DFT results

Within SCAN+rVV10, a Sb-for-P substitution (Sb_P) in tetragonal Ni5InP [#123] (substitution level 1/4) (remark: doubtful: it includes the strain energy of another functional's geometry) is found to have a substitutional energy of 2.37 eV. A neutral vacant As site (Va_As) in monoclinic CsNaPtAs2 [#15] (30-atom supercell) was studied in r2SCAN+D3(BJ)-ATM, where its computed energy gap between occupied and unoccupied states equals 0.028 eV. The (001) surface of SrCuSn2 [Cmcm] (4.5 Å film) was studied in DFT (PBEsol), where its work function Φ equals 3.80 eV. Within r2SCAN meta-GGA, the (110) surface of tetragonal AgSn4Sb5 [#139] (12.0 Å thick film) (remark: doubtful) is found to have an average DOS within approximately ±0.2 eV of the Fermi level of 0.425 states/eV per atom. The (010) surface of orthorhombic Ti2NbSn [#63] (9.6 Å thick film) was studied in r2SCAN meta-GGA, where its surface formation energy equals 1.73 J/m². Within DFT-LDA, a P-for-O substitution (P_O) (site 2 of 3) in monoclinic Cs3HSe2O8 [#12] (with 12.5% phosphorus) is found to have a total spin magnetic moment of the cell of 1 μB and a maximum local spin moment of 0.315 μB. Within DFT (PBEsol), monoclinic Rh4Ni [#12] is found to have an incompressibility of 279 GPa. Within DFT-LDA, CsRbBa2AsSb [P4mm] (remark: doubtful: it includes the strain energy of another functional's geometry) is found to have a mixing energy relative to Cs2Ba2AsSb and Rb2Ba2AsSb in the P4mm structure of 0.845 meV/atom. Within r2SCAN meta-GGA, monoclinic Ti2Pt6CuAg3 [#8] is found to have a formation energy of -0.47 eV/atom. Within MS0, a Ge-for-Ga substitution (Ge_Ga) (site 1 of 2) in rhombohedral Mg3Ga [#166] (substitution level 1/8) (remark: doubtful: it includes the strain energy of another functional's geometry) is found to have a substitutional energy of 0.07 eV. Within DFT (PBEsol), the (11-20) surface of hexagonal SrHOBr [#186] (4.1 Å thick film) is found to have a valence band maximum below the vacuum level of 6.19 eV. The (001) surface of orthorhombic FeZn2 [#63] (8.4 Å thick film) was studied in r2SCAN+rVV10 (remark: doubtful: it includes the strain energy of another functional's geometry), where its surface formation energy equals 1.64 J/m². Within r2SCAN meta-GGA, tetragonal TaZn [#129] is found to have an atomic volume of 16.6 Å3/atom. The (001) surface of monoclinic Ca2WO5 [#5] (10.7 Å thick film) was studied in BEEF-vdW, where its E_vac − E_CBM equals 2.08 eV. Within DFT (PBEsol), rhombohedral IrAlF6 [#148] is found to have a formation energy of -2.35 eV/atom. triclinic ordered AlP0.5As0.5 [#1] was studied in HSE06 hybrid DFT, where its computed widest gap in the density of states around EF equals 2.379 eV and its computed energy gap between occupied and unoccupied states equals 2.379 eV. Within PET-MAD-S 1.6 (machine-learned potential), a Ta-for-W substitution (Ta_W) (site 2 of 2) in trigonal ordered NbWS3.5Te0.5 [#156] (substitution level 1/6) (remark: doubtful: it includes the strain energy of another functional's geometry) is found to have a substitutional energy of -1.16 eV. Fe6Co6NiPt [Amm2] was studied in DFT (PBEsol), where its formation energy equals 0.01 eV/atom. A neutral vacant Sc site (Va_Sc) in trigonal ScTiIr [#157] (27-atom supercell) was studied in r2SCAN meta-GGA, where its mean radial shift ⟨Δr⟩ of the defect's first neighbours (negative if inward) equals -0.004 angstrom and its displacement d_max of the most displaced host atom equals 0.441 angstrom. monoclinic Cs2Cd2SPo2 [#12] was studied in r2SCAN+rVV10 (remark: doubtful: it includes the strain energy of another functional's geometry), where its formation energy equals -0.91 eV/atom. Within DFT-LDA, the (10-10) surface of hexagonal Mn2Ge [#194] (10.7 Å thick film) is found to have a work function Φ of 3.96 eV. Within r2SCAN meta-GGA, the (110) surface of cubic IrPtSi [#216] (6.0 Å thick film) is found to have a surface formation energy of 2.24 J/m². tetragonal Nb2PtSi2 [#127] was studied in HSEsol, where its average DOS within approximately ±0.4 eV of the Fermi level equals 0.417 states/eV per atom. Within HSE06 hybrid DFT, the (110) surface of orthorhombic BaSnBi2 [#63] (9.0 Å thick film) is found to have an average DOS within approximately ±0.2 eV of the Fermi level of 0.516 states/eV per atom.